formula & space group & case & theory & formation energy [eV per atom] \\
\hline
orthorhombic LiNb$_{3}$O$_{6}$ (lithium niobium oxide) & Immm, no. 71 & - & r2SCAN+D4 & -2.74 \\
tetragonal SrPdSi$_{3}$ (strontium palladium silicide) & I4mm, no. 107 & - & r2SCANh & -0.54 \\
cubic NaReO$_{3}$ (sodium rhenium oxide) & Fd$\bar{3}$m, no. 227 & no spin & r²SCAN & -1.67 \\
hexagonal HfZrTi$_{4}$ intermetallic & P6/mmm, no. 191 & - & r²SCAN & 0.02 \\
monoclinic RbLuCl$_{4}$ (rubidium lutetium chloride) & P2/c, no. 13 & - & r2SCAN+rVV10 & -2.52 \\
La3TaSb5 & P63/mcm & - & r²SCAN & -1.03 \\
hexagonal Mg$_{2}$Mo$_{3}$O$_{8}$ (magnesium molybdenum oxide) & P6$_{3}$mc, no. 186 & - & r2SCAN+U & -2.29 \\
AcCl2F & P63/mmc & - & rev-vdW-DF2 & -3.23 \\
tetragonal CaFeTc$_{2}$O$_{6}$ (calcium iron technetium oxide) & P4$_{2}$/nmc, no. 137 & - & r2SCAN+U & -2.08 \\
Li3CoFe5F18 & P321 & - & r2SCAN+U & -2.68 \\
orthorhombic KCuHfTe$_{2}$S & Cmcm, no. 63 & - & r2SCAN+rVV10 & -1.07 \\
cubic Ra$_{2}$AuBi intermetallic & Fm$\bar{3}$m, no. 225 & - & r2SCAN+rVV10 & -0.92 \\